First-principles data

Crystal; Symmetry; Case; Functional; Result
TcAs₄; P1̄, triclinic; (001) surface; DFT-r2SCAN; surface formation energy 0.74 J/m2
SrCaTiO4; P4/nmm; compare: mixture; DFT (LDA); "V_LDA 12.40 Å³ per atom; formation energy in the local density approximation -3.436 eV per atom"